Compound; Space group; Method; Computed minimum direct band gap [eV]
Hf3SnS5Se3; P3m1; rMGGAC; 1.574
Mg1 Nb2 S4; Pnnm, orthorhombic; r2SCAN; 1.133